Calculated properties

TiTaRu2 in Cmmm by DFT-LDA -> electronic density of states near the Fermi level (within about 0.4 eV) 1.072 states/eV per atom
LaZrPd6 in P4/mmm, neutral Pd vacancy (next to 8 Pd and 4 Zr), 32-atom cell by OFR2 -> electronic density of states near the Fermi level (within about 0.4 eV) 0.204 states/eV per atom
Li₂HgHF₆ in No. 12 by DFT-LDA -> electronic density of states near the Fermi level (within about 0.4 eV) 0.227 states/eV per atom
Ti₂Al in No. 189, neutral Al vacancy defect, simulation box of 36 atoms by DFT-LDA -> electronic density of states near the Fermi level (within about 0.4 eV) 1.014 states/eV per atom
Ti₂Co₂Cu₂GaAl in No. 115 by HSE -> electronic density of states near the Fermi level (within about 0.4 eV) 0.611 states/eV per atom
Sr₂Mg₅In₃ in No. 115 by r2SCAN+rVV10 (remark: doubtful) -> electronic density of states near the Fermi level (within about 0.4 eV) 0.472 states/eV per atom
TiNi2Al in P63/mmc, neutral Ni-on-Ti antisite, 32-atom cell by DFT-LDA -> electronic density of states near the Fermi level (within about 0.4 eV) 0.706 states/eV per atom
Sc₄GeAs₂Se in No. 10, substitutional Ti impurity at the Sc site (next to 3 As, 1 Ge and 2 Se), Ti doping level: 25% by GGA-PBEsol -> electronic density of states near the Fermi level (within about 0.4 eV) 0.380 states/eV per atom
plutonium ditelluride in No. 129, neutral Pu vacancy defect, simulation box of 24 atoms by HSE -> electronic density of states near the Fermi level (within about 0.4 eV) 0.223 states/eV per atom, spin polarization near the Fermi level 5.68 %, net spin magnetisation per cell 34.18 Bohr magnetons, maximum atom-resolved spin moment 4.894 Bohr magnetons
Hf₁₅PdN₁₆ in No. 42 by vdW-DF -> electronic density of states near the Fermi level (within about 0.4 eV) 0.286 states/eV per atom
Sc₈ZrN₆ in No. 148, neutral Zr-on-Sc antisite defect (3-fold site), simulation box of 30 atoms by r²SCAN -> electronic density of states near the Fermi level (within about 0.4 eV) 0.369 states/eV per atom
Hf₃ZrC₂N₂ in No. 12, neutral C vacancy defect, simulation box of 32 atoms by GGA-PBEsol -> electronic density of states near the Fermi level (within about 0.4 eV) 0.245 states/eV per atom